Relaxed structures from a DFT study of CH3 adsorbed on Si-terminated CoSi2(111) precovered with 3.6 CO per nm²

They can include metastable forms and reference structures, such as a clean host or a free molecule. Learned potentials proposed many of the starting structures, and made any amorphous part.

A slab (C5Co36H3O4Si72), relaxed in rev-vdW-DF2 with the first 54 atoms held:
120
Lattice="11.3475 0 0 -5.6737 9.8272 0 0 0 27.5" pbc="T T F"
Si 0 2.184 6
Si 3.783 2.184 6
Si 7.565 2.184 6
Si -1.891 5.46 6
Si 1.891 5.46 6
Si 5.674 5.46 6
Si -3.782 8.735 6
Si 0 8.735 6
Si 3.783 8.735 6
Co 1.891 1.092 6.772
Co 5.674 1.092 6.772
Co 9.456 1.092 6.772
Co 0 4.368 6.772
Co 3.783 4.368 6.772
Co 7.565 4.368 6.772
Co -1.891 7.643 6.772
Co 1.891 7.643 6.772
Co 5.674 7.643 6.772
Si 0 0 7.544
Si 3.783 0 7.544
Si 7.565 0 7.544
Si -1.891 3.276 7.544
Si 1.891 3.276 7.544
Si 5.674 3.276 7.544
Si -3.783 6.552 7.544
Si 0 6.552 7.544
Si 3.783 6.552 7.544
Si 1.891 1.092 9.088
Si 5.674 1.092 9.088
Si 9.456 1.092 9.088
Si 0 4.368 9.088
Si 3.783 4.368 9.088
Si 7.565 4.368 9.088
Si -1.891 7.643 9.088
Si 1.891 7.643 9.088
Si 5.674 7.643 9.088
Co 0 0 9.861
Co 3.783 0 9.861
Co 7.565 0 9.861
Co -1.891 3.276 9.861
Co 1.891 3.276 9.861
Co 5.674 3.276 9.861
Co -3.783 6.552 9.861
Co 0 6.552 9.861
Co 3.783 6.552 9.861
Si 0 2.184 10.633
Si 3.783 2.184 10.633
Si 7.565 2.184 10.633
Si -1.891 5.46 10.633
Si 1.891 5.46 10.633
Si 5.674 5.46 10.633
Si -3.782 8.735 10.633
Si 0 8.735 10.633
Si 3.783 8.735 10.633
Si -0.01 0.023 12.169
Si 3.759 0.014 12.182
Si 7.566 0 12.172
Si 1.907 3.272 12.158
Si 5.664 3.302 12.168
Si 9.431 3.274 12.169
Si 3.756 6.545 12.165
Si 7.557 6.537 12.183
Si 0.005 6.568 12.179
Co 0 2.216 12.933
Co -1.88 5.452 12.948
Co -3.814 8.728 12.944
Co 3.787 8.732 12.945
Co 3.797 2.202 12.985
Co 7.533 2.181 12.951
Co 1.883 5.432 12.982
Co 5.642 5.48 12.992
Co -0.012 8.765 12.954
Si 1.878 1.098 13.683
Si 9.448 1.102 13.659
Si -0.01 4.371 13.722
Si 7.555 4.37 13.695
Si 1.88 7.649 13.663
Si -1.902 7.651 13.688
Si 5.651 7.658 13.741
Si 5.668 1.098 13.75
Si 3.771 4.373 13.75
Si 7.529 2.127 15.246
Si -0.036 2.237 15.205
Si -1.863 5.443 15.23
Si -3.85 8.716 15.226
Si 3.769 8.773 15.24
Si 3.792 2.194 15.263
Si 1.848 5.432 15.265
Si 5.645 5.51 15.273
Si 0.005 8.812 15.257
Co 9.455 1.118 15.944
Co 1.869 7.639 15.935
Co 1.873 1.099 15.989
Co 7.552 4.381 15.998
Co -1.909 7.653 15.992
Co 5.638 1.113 16.32
Co 5.656 7.651 16.341
Co -0.011 4.382 16.354
Co 3.762 4.375 16.363
Si -0.027 0.12 16.636
Si 1.862 3.174 16.639
Si 9.357 3.224 16.642
Si 5.756 3.341 16.623
Si -3.697 6.515 16.647
Si 3.666 6.627 16.614
Si -0.015 6.675 16.628
Si -2.008 9.768 16.626
Si 1.984 9.776 16.86
C 5.415 1.187 18.049
C -0.054 4.437 18.098
C 3.76 4.41 18.112
C 5.702 7.651 18.088
C 2.274 9.611 18.73
H 3.23 9.084 18.874
H 8.017 0.771 19.211
O 5.252 1.267 19.199
H 1.476 9.024 19.21
O 3.755 4.438 19.274
O -0.073 4.467 19.259
O 5.725 7.644 19.251

A slab (C5Co36H3O4Si72), relaxed in rev-vdW-DF2 with the first 54 atoms held:
120
Lattice="11.3475 0 0 -5.6737 9.8272 0 0 0 27.5" pbc="T T F"
Si 0 2.184 6
Si 3.783 2.184 6
Si 7.565 2.184 6
Si -1.891 5.46 6
Si 1.891 5.46 6
Si 5.674 5.46 6
Si -3.782 8.735 6
Si 0 8.735 6
Si 3.783 8.735 6
Co 1.891 1.092 6.772
Co 5.674 1.092 6.772
Co 9.456 1.092 6.772
Co 0 4.368 6.772
Co 3.783 4.368 6.772
Co 7.565 4.368 6.772
Co -1.891 7.643 6.772
Co 1.891 7.643 6.772
Co 5.674 7.643 6.772
Si 0 0 7.544
Si 3.783 0 7.544
Si 7.565 0 7.544
Si -1.891 3.276 7.544
Si 1.891 3.276 7.544
Si 5.674 3.276 7.544
Si -3.783 6.552 7.544
Si 0 6.552 7.544
Si 3.783 6.552 7.544
Si 1.891 1.092 9.088
Si 5.674 1.092 9.088
Si 9.456 1.092 9.088
Si 0 4.368 9.088
Si 3.783 4.368 9.088
Si 7.565 4.368 9.088
Si -1.891 7.643 9.088
Si 1.891 7.643 9.088
Si 5.674 7.643 9.088
Co 0 0 9.861
Co 3.783 0 9.861
Co 7.565 0 9.861
Co -1.891 3.276 9.861
Co 1.891 3.276 9.861
Co 5.674 3.276 9.861
Co -3.783 6.552 9.861
Co 0 6.552 9.861
Co 3.783 6.552 9.861
Si 0 2.184 10.633
Si 3.783 2.184 10.633
Si 7.565 2.184 10.633
Si -1.891 5.46 10.633
Si 1.891 5.46 10.633
Si 5.674 5.46 10.633
Si -3.782 8.735 10.633
Si 0 8.735 10.633
Si 3.783 8.735 10.633
Si -0.003 0.029 12.165
Si 7.573 -0.001 12.169
Si 1.899 3.266 12.168
Si 5.654 3.289 12.18
Si 9.454 3.267 12.182
Si 3.756 6.543 12.164
Si -3.772 6.566 12.179
Si -0.011 6.574 12.171
Si -1.921 9.824 12.169
Co 1.861 5.452 12.938
Co 5.659 5.49 12.935
Co 3.796 8.721 12.932
Co -0.009 8.766 12.941
Co 0.017 2.204 12.999
Co 3.778 2.162 12.992
Co 7.546 2.18 12.954
Co -1.874 5.457 12.952
Co -3.814 8.753 12.997
Si 5.673 1.1 13.736
Si 9.449 1.091 13.663
Si -0.013 4.374 13.749
Si 3.77 4.377 13.683
Si 7.557 4.378 13.662
Si -1.897 7.647 13.693
Si 1.88 7.65 13.674
Si 5.659 7.649 13.727
Si 1.878 1.102 13.768
Si 1.834 5.479 15.204
Si 5.646 5.525 15.218
Si 3.781 8.697 15.205
Si 0.002 8.788 15.213
Si -0.043 2.24 15.3
Si 3.793 2.164 15.275
Si 7.533 2.193 15.263
Si -1.873 5.416 15.256
Si -3.846 8.737 15.281
Co 9.429 1.078 15.935
Co 7.526 4.393 15.936
Co 3.76 4.384 15.991
Co -1.912 7.651 15.995
Co 1.868 7.652 15.996
Co 5.648 1.107 16.344
Co -0.015 4.38 16.321
Co 1.866 1.103 16.361
Co 5.65 7.647 16.351
Si 11.212 0.052 16.628
Si 1.96 3.343 16.607
Si 5.668 3.406 16.633
Si -3.716 6.489 16.635
Si -0.022 6.672 16.631
Si -1.906 9.727 16.635
Si 1.96 9.786 16.634
Si 3.668 6.513 16.651
Si 9.308 3.218 16.863
C 1.834 1.106 18.11
C 5.647 1.149 18.09
C 0.142 4.511 18.054
C 5.69 7.609 18.095
C 9.017 3.027 18.731
H 8.078 2.47 18.866
H 9.83 2.462 19.21
H 8.915 4.006 19.222
O 0.274 4.6 19.207
O 1.812 1.112 19.272
O 5.627 1.164 19.253
O 5.713 7.599 19.257

A slab (C5Co36H3O4Si72), relaxed in rev-vdW-DF2 with the first 54 atoms held:
120
Lattice="11.3475 0 0 -5.6737 9.8272 0 0 0 27.5" pbc="T T F"
Si 0 2.184 6
Si 3.783 2.184 6
Si 7.565 2.184 6
Si -1.891 5.46 6
Si 1.891 5.46 6
Si 5.674 5.46 6
Si -3.782 8.735 6
Si 0 8.735 6
Si 3.783 8.735 6
Co 1.891 1.092 6.772
Co 5.674 1.092 6.772
Co 9.456 1.092 6.772
Co 0 4.368 6.772
Co 3.783 4.368 6.772
Co 7.565 4.368 6.772
Co -1.891 7.643 6.772
Co 1.891 7.643 6.772
Co 5.674 7.643 6.772
Si 0 0 7.544
Si 3.783 0 7.544
Si 7.565 0 7.544
Si -1.891 3.276 7.544
Si 1.891 3.276 7.544
Si 5.674 3.276 7.544
Si -3.783 6.552 7.544
Si 0 6.552 7.544
Si 3.783 6.552 7.544
Si 1.891 1.092 9.088
Si 5.674 1.092 9.088
Si 9.456 1.092 9.088
Si 0 4.368 9.088
Si 3.783 4.368 9.088
Si 7.565 4.368 9.088
Si -1.891 7.643 9.088
Si 1.891 7.643 9.088
Si 5.674 7.643 9.088
Co 0 0 9.861
Co 3.783 0 9.861
Co 7.565 0 9.861
Co -1.891 3.276 9.861
Co 1.891 3.276 9.861
Co 5.674 3.276 9.861
Co -3.783 6.552 9.861
Co 0 6.552 9.861
Co 3.783 6.552 9.861
Si 0 2.184 10.633
Si 3.783 2.184 10.633
Si 7.565 2.184 10.633
Si -1.891 5.46 10.633
Si 1.891 5.46 10.633
Si 5.674 5.46 10.633
Si -3.782 8.735 10.633
Si 0 8.735 10.633
Si 3.783 8.735 10.633
Si 0 0.025 12.169
Si 3.757 0.004 12.175
Si 1.899 3.267 12.167
Si 5.647 3.29 12.182
Si 9.444 3.251 12.172
Si 3.759 6.546 12.172
Si -3.775 6.568 12.178
Si -0.009 6.576 12.167
Si 1.896 9.821 12.171
Co 7.534 2.172 12.938
Co -1.88 5.437 12.926
Co 1.862 5.455 12.943
Co 5.667 5.491 12.945
Co 3.797 8.726 12.937
Co 0.012 2.198 12.984
Co 3.772 2.169 12.996
Co -3.806 8.761 13.005
Co -0.009 8.77 12.953
Si 9.443 1.092 13.68
Si -0.009 4.372 13.716
Si 3.771 4.375 13.69
Si 7.555 4.369 13.675
Si -1.895 7.639 13.651
Si 1.875 7.656 13.683
Si 5.67 7.659 13.74
Si 1.885 1.102 13.781
Si 5.654 1.097 13.757
Si 7.507 2.168 15.212
Si -1.867 5.419 15.207
Si 1.827 5.48 15.21
Si 5.657 5.528 15.225
Si 3.776 8.697 15.208
Si 3.784 2.135 15.303
Si -0.019 2.231 15.26
Si -3.788 8.761 15.314
Si -0.044 8.802 15.256
Co -1.907 7.605 15.91
Co 9.429 1.097 15.987
Co 3.764 4.386 15.991
Co 7.543 4.365 15.982
Co 1.864 7.654 15.999
Co 1.861 1.114 16.328
Co 5.657 1.115 16.316
Co -0.026 4.36 16.346
Co 5.66 7.654 16.338
Si 11.227 0.047 16.604
Si 9.331 3.229 16.643
Si 1.96 3.359 16.614
Si 5.656 3.404 16.615
Si -3.697 6.492 16.622
Si -0.029 6.65 16.616
Si 1.957 9.777 16.634
Si 3.669 6.517 16.651
Si -1.9 9.664 16.933
C 5.898 1.313 18.034
C 1.63 1.279 18.052
C -0.087 4.408 18.09
C 5.707 7.606 18.082
C -1.897 9.218 18.786
H -2.78 8.597 19.003
H -1 8.613 18.989
O 1.451 1.405 19.196
O 6.073 1.443 19.178
O 5.736 7.59 19.245
O -0.117 4.442 19.251
H 3.772 0.261 19.456
